First-principles data

zircon (ZrSiO4), complex of a substitutional aluminum impurity at the silicon site and an oxygen vacancy (Al_Si–V_O), in the q = +1 charge state by DFT-r2SCAN → Bader atomic charge at a single O site (distance to defect centre: 5.3 Å) -1.45 e, Bader atomic charge at a single O site (distance to defect centre: 5.5 Å) -1.50 e
reaction AlH2(Me-amd)* → AlH2* + Me-amd* on Al/Cu-terminated θ-CuAl2(101), Me-amd: N,N'-dimethylacetamidinate by rev-vdW-DF2 (remark: this method puts whole depositions too far uphill) → ΔE_rxn (species adsorbed separately) 0.29 eV
an N vacancy near the interface of SiO2 on the polar faces of GaN, 5.9 Å into the GaN from interface 2, the N face, (000-1), of GaN against SiO2, at a site bonded to 4 Ga by HISS (remark: one site in one model; a metastable level in HSE06; not converged with the cell's size; the same calculation in HSE06 missed its lab check) → +3/+2 CTL relative to the GaN VBM 0.92 eV
the reaction Ni(Me-amd)2(g) + 5 AlH3(N(CH3)3)(g) → NiAl3(s) + 2 AlH2(Me-amd)(g) + 5 N(CH3)3(g) + 11/2 H2(g), Me-amd: N,N'-dimethylacetamidinate by rev-vdW-DF2 (remark: this method missed its lab check, putting depositions too far uphill) → reaction free energy ΔG(T = 200 °C, pi = 1 bar for each gas) -7.96 eV, reaction free energy ΔG(T = 300 °C, pi = 1 bar for each gas) -8.76 eV, reaction free energy ΔG(T = 400 °C, pi = 1 bar for each gas) -9.57 eV
Ca-Ge co-doped wurtzite GaN with 12.5% Ca and 12.5% Ge on the cation sites, stress-free, Ga36Ca6Ge6N48 SQS supercell, one configuration by r2SCAN+rVV10 → average Z*_Born(Ga) for directions perpendicular to c 2.68 e, average cc component of the Born effective charge tensor of Ga 2.78 e, average Z*_Born(Ge) for directions perpendicular to c 3.13 e, average cc component of the Born effective charge tensor of Ge 3.17 e, average Z*_Born(Ca) for directions perpendicular to c 2.16 e, average cc component of the Born effective charge tensor of Ca 2.21 e
the reaction Al(CH3)2BrCl* → Al(CH3)2Cl* + Br* on Al-terminated D023-ZrAl3(110) by rev-vdW-DF2 (remark: this method missed its lab check; DFT didn't follow the whole path) → forward activation barrier from the adsorbed reactant 0.44 eV
amorphous In-Ga-Zn-O (In:Ga:Zn = 4:1:1), O atom (bonded to 3 In at 2.03 to 2.13 Å) (the lower in coupling of 2 such), pristine, quenched model 7 by LAK on r2SCAN geometries (remark: such values missed their lab check; a learned potential made the glass) → ¹⁷O quadrupole coupling constant (C_Q) 4.84 MHz
β-Ga2O3 (C2/m) with V on 4.17% of the Ga sites (1.6×10²¹ cm⁻³), periodic array of neutral dopants, site beside 6 O, at the undoped r2SCAN lattice, site symmetry m, no spin-orbit coupling by LAK on r2SCAN geometries (remark: not checked against measurements; other states lie between the host-like edges) → computed doping-induced band gap change between the host-like band edges 0.127 eV